First-principles data

- a-SiO2/1L-MoS2 heterostructure, O vacancy (charge 0; 2.7 Å into the amorphous SiO2 from the interface; nearest its centre are Si at 1.4 Å, Si at 1.4 Å and O at 2.3 Å) in a stack: PBEsol on HSE06+D3(BJ) geometries (remark: atoms' shifts narrowly missed their lab check; one small model of the interface) initial-state O 1s binding-energy shift caused by the defect (one atom 2.8 Å from the defect's centre) -0.01 eV, initial-state Si 2p binding-energy shift caused by the defect (one atom 3.7 Å from the defect's centre) 0.07 eV, initial-state O 1s binding-energy shift caused by the defect (one atom 3.7 Å from the defect's centre) -0.10 eV, initial-state Si 2p binding-energy shift caused by the defect (one atom 3.8 Å from the defect's centre) 0.10 eV, initial-state Si 2p binding-energy shift caused by the defect (mean over 2 atoms 3.9 Å from the defect's centre) -0.03 eV, initial-state O 1s binding-energy shift caused by the defect (one atom 4.0 Å from the defect's centre, the lower in value of 2 sorts there) -0.06 eV
- all-amorphous HfO2-on-SiO2 stack, interstitial O (charge +1; spin moment 1 μB; 0.6 Å into the amorphous HfO2 from the interface; nearest its centre are O at 0.0 Å, O at 1.3 Å and Hf at 2.4 Å) in a stack: PBEsol on HSE06 geometries (remark: atoms' shifts narrowly missed their lab check; one small model of the interface; a lower structure may be missing) initial-state O 1s binding-energy shift caused by the defect (one atom 1.3 Å from the defect's centre) 4.80 eV, initial-state Hf 4f binding-energy shift caused by the defect (one atom 2.4 Å from the defect's centre) 0.46 eV, initial-state O 1s binding-energy shift caused by the defect (one atom 2.5 Å from the defect's centre) 0.66 eV, initial-state Si 2p binding-energy shift caused by the defect (one atom 2.6 Å from the defect's centre) 1.54 eV, initial-state O 1s binding-energy shift caused by the defect (one atom 2.7 Å from the defect's centre) 0.22 eV, initial-state O 1s binding-energy shift caused by the defect (one atom 2.8 Å from the defect's centre, the lower in value of 2 sorts there) 0.23 eV
- all-amorphous Hf0.5Zr0.5O2-on-SiO2 stack, O vacancy (charge -2; 5.6 Å into the amorphous Hf0.5Zr0.5O2 from the interface; nearest its centre are Zr at 1.9 Å, Zr at 2.1 Å and O at 2.2 Å) in a stack: PBEsol on HSE06 geometries (remark: atoms' shifts narrowly missed their lab check; one small model of the interface; includes a wider rearrangement of the stack) initial-state O 1s binding-energy shift caused by the defect (one atom 2.7 Å from the defect's centre, the higher in value of 2 sorts there) -0.27 eV, initial-state O 1s binding-energy shift caused by the defect (one atom 2.9 Å from the defect's centre, the lower in value of 2 sorts there) -0.34 eV, initial-state O 1s binding-energy shift caused by the defect (one atom 2.9 Å from the defect's centre, the higher in value of 2 sorts there) 0.06 eV, initial-state O 1s binding-energy shift caused by the defect (one atom 3.1 Å from the defect's centre) -0.31 eV, initial-state O 1s binding-energy shift caused by the defect (one atom 3.2 Å from the defect's centre) -0.24 eV, initial-state O 1s binding-energy shift caused by the defect (one atom 3.6 Å from the defect's centre, the lower in value of 2 sorts there) -0.33 eV
- SiO2 film on the Si(110) substrate, interstitial O (charge 0; 2.0 Å into the Si from the interface; nearest its centre are O at 0.0 Å, Si at 1.6 Å and Si at 1.6 Å) in a stack: PBEsol on HSE06 geometries (remark: atoms' shifts narrowly missed their lab check; one small model of the interface) initial-state O 1s binding-energy shift caused by the defect (one atom 3.9 Å from the defect's centre) 0.03 eV, initial-state Si 2p binding-energy shift caused by the defect (one atom 4.0 Å from the defect's centre) 0.03 eV, initial-state O 1s binding-energy shift caused by the defect (one atom 4.0 Å from the defect's centre) 0.05 eV
- all-amorphous Al2O3-on-InGa3Zn2O8 stack, O vacancy (charge 0; 1.2 Å into the amorphous Al2O3 from the interface; nearest its centre are Al at 1.4 Å, Al at 1.5 Å and O at 2.2 Å) in a stack: PBEsol on HSE06 geometries (remark: atoms' shifts narrowly missed their lab check; one small model of the interface; includes a wider rearrangement of the stack; atoms move off their sites) initial-state O 1s binding-energy shift caused by the defect (one atom 2.9 Å from the defect's centre) 0.11 eV, initial-state Zn 2p binding-energy shift caused by the defect (one atom 2.9 Å from the defect's centre) -0.23 eV, initial-state O 1s binding-energy shift caused by the defect (one atom 3.1 Å from the defect's centre, the lower in value of 2 sorts there) -0.40 eV, initial-state O 1s binding-energy shift caused by the defect (one atom 3.1 Å from the defect's centre, the higher in value of 2 sorts there) 0.39 eV, initial-state Al 2p binding-energy shift caused by the defect (one atom 3.2 Å from the defect's centre) 0.16 eV, initial-state O 1s binding-energy shift caused by the defect (one atom 3.2 Å from the defect's centre) -0.02 eV
- monoclinic HfO2(001) film with Ti3AlC(001) top and bottom electrodes, N on O's site (1.7 Å into the monoclinic HfO2(001) from the electrode's outer plane; nearest its centre are N at 0.0 Å, Al at 1.9 Å and Hf at 2.0 Å) in a stack: PBEsol on r²SCAN geometries (remark: atoms' shifts narrowly missed their lab check; one small model of the interface; atoms move off their sites; the stack's own moments are left out) initial-state O 1s binding-energy shift caused by the defect (one atom 3.7 Å from the defect's centre) -0.05 eV, initial-state Al 2p binding-energy shift caused by the defect (one atom 3.7 Å from the defect's centre) 0.06 eV, initial-state Ti 2p binding-energy shift caused by the defect (one atom 3.9 Å from the defect's centre) 0.00 eV
- monoclinic ZrO2(010) between TiN(001) electrodes, Al on N's site (2.4 Å into the monoclinic ZrO2(010) from the electrode's outer plane; nearest its centre are Al at 0.0 Å, O at 1.8 Å and O at 1.9 Å) in a stack: PBEsol on r²SCAN geometries (remark: atoms' shifts narrowly missed their lab check; one small model of the interface; the stack has a lower, rebuilt form; includes a wider rearrangement of the stack; atoms move off their sites; the stack's own moments are left out) initial-state O 1s binding-energy shift caused by the defect (one atom 1.8 Å from the defect's centre) -0.51 eV, initial-state O 1s binding-energy shift caused by the defect (one atom 1.9 Å from the defect's centre, the 3rd highest in value of 3 sorts there) 0.53 eV, initial-state O 1s binding-energy shift caused by the defect (one atom 1.9 Å from the defect's centre, the 2nd highest in value of 3 sorts there) 0.61 eV, initial-state O 1s binding-energy shift caused by the defect (one atom 1.9 Å from the defect's centre, the highest in value of 3 sorts there) 0.67 eV, initial-state O 1s binding-energy shift caused by the defect (one atom 2.0 Å from the defect's centre) 0.09 eV, initial-state Zr 3d binding-energy shift caused by the defect (one atom 2.9 Å from the defect's centre, the lower in value of 2 sorts there) -0.60 eV
- SiO2 on Si0.5Ge0.5(001) biaxially strained to the Si lattice constant, O vacancy (charge 0; 3.0 Å into the amorphous SiO2 from the interface; nearest its centre are Si at 1.3 Å, Si at 1.4 Å and O at 2.4 Å) in a stack: PBEsol on HSE06 geometries (remark: atoms' shifts narrowly missed their lab check; one small model of the interface; the alloy is an ordered stand-in) initial-state O 1s binding-energy shift caused by the defect (one atom 3.4 Å from the defect's centre) 0.02 eV, initial-state Si 2p binding-energy shift caused by the defect (one atom 3.6 Å from the defect's centre) -0.01 eV, initial-state O 1s binding-energy shift caused by the defect (mean over 2 atoms 3.6 Å from the defect's centre) -0.03 eV, initial-state Si 2p binding-energy shift caused by the defect (one atom 3.7 Å from the defect's centre) 0.04 eV, initial-state Si 2p binding-energy shift caused by the defect (one atom 3.9 Å from the defect's centre, the lower in value of 2 sorts there) 0.01 eV, initial-state Si 2p binding-energy shift caused by the defect (one atom 3.9 Å from the defect's centre, the higher in value of 2 sorts there) 0.08 eV
- model 2 of the HfO2/SiO2/Si(001) stack, Si dangling bond (backed by two Si and one O) with added F (charge 0; at the Si/SiO2 interface at the channel's lower face; nearest its centre are Si at 0.8 Å, F at 0.8 Å and O at 2.0 Å) in a stack: PBEsol on HSE06 geometries (remark: atoms' shifts narrowly missed their lab check; one small model of the interface) initial-state O 1s binding-energy shift caused by the defect (one atom 4.4 Å from the defect's centre) 0.02 eV, initial-state Si 2p binding-energy shift caused by the defect (one atom 4.4 Å from the defect's centre) 0.00 eV
- Al2O3 on 4H-SiC(0001), O vacancy (charge +2; 1.8 Å into the amorphous Al2O3 from the interface at the C face (000-1) of 4H-SiC; nearest its centre are O at 2.1 Å, Al at 2.1 Å and O at 2.5 Å) in a stack: PBEsol on HSE06 geometries (remark: atoms' shifts narrowly missed their lab check; one small model of the interface; includes a wider rearrangement of the stack; atoms move off their sites) initial-state O 1s binding-energy shift caused by the defect (one atom 2.1 Å from the defect's centre) 1.37 eV, initial-state Al 2p binding-energy shift caused by the defect (one atom 2.1 Å from the defect's centre) 1.31 eV, initial-state O 1s binding-energy shift caused by the defect (one atom 2.5 Å from the defect's centre, the lower in value of 2 sorts there) 1.03 eV, initial-state O 1s binding-energy shift caused by the defect (one atom 2.5 Å from the defect's centre, the higher in value of 2 sorts there) 1.12 eV, initial-state O 1s binding-energy shift caused by the defect (one atom 2.6 Å from the defect's centre) 0.76 eV, initial-state Al 2p binding-energy shift caused by the defect (one atom 2.9 Å from the defect's centre, the lower in value of 2 sorts there) 0.87 eV
- all-amorphous ZrO2-on-SiO2 stack, O vacancy (charge +2; 0.3 Å into the amorphous ZrO2 from the interface; nearest its centre are O at 1.5 Å, Zr at 2.0 Å and Si at 2.1 Å) in a stack: PBEsol on HSE06 geometries (remark: atoms' shifts narrowly missed their lab check; one small model of the interface; includes a wider rearrangement of the stack; atoms move off their sites) initial-state O 1s binding-energy shift caused by the defect (one atom 1.5 Å from the defect's centre) 2.86 eV, initial-state Zr 3d binding-energy shift caused by the defect (one atom 2.0 Å from the defect's centre) 1.04 eV, initial-state Si 2p binding-energy shift caused by the defect (one atom 2.1 Å from the defect's centre) 1.59 eV, initial-state O 1s binding-energy shift caused by the defect (one atom 2.5 Å from the defect's centre) 0.85 eV, initial-state O 1s binding-energy shift caused by the defect (one atom 2.6 Å from the defect's centre) 0.92 eV, initial-state O 1s binding-energy shift caused by the defect (one atom 2.7 Å from the defect's centre) 0.99 eV